According to rev-vdW-DF2, MoO(C$_{2}$H$_{4}$)Cl$_{2}$_ads on molybdenum (110) has a shortest bond from adsorbate Mo to surface Mo of 2.49 angstrom, a closest C(ads)–Mo(surf) contact of 2.23 angstrom, a closest H(ads)–Mo(surf) contact of 2.07 angstrom, a closest Cl(ads)–Mo(surf) contact of 2.60 angstrom, a closest O(ads)–Mo(surf) contact of 2.08 angstrom and a d_C–H of the adsorbed species of 1.15 angstrom.
According to rev-vdW-DF2, Mo/N-terminated β-Mo$_{2}$N(001) with adsorbed Mo(HCl)(NH$_{2}$)Cl$_{4}$ (remark: some starts fell apart, so it may be short-lived) has a shortest bond from adsorbate Mo to surface Mo of 2.96 angstrom, a closest Cl(ads)–Mo(surf) contact of 2.52 angstrom, a longest intra-adsorbate Mo-Cl bond length of 2.66 angstrom, a d_Cl–H of the adsorbed species of 1.43 angstrom and a d_Mo–N of the adsorbed species of 1.93 angstrom.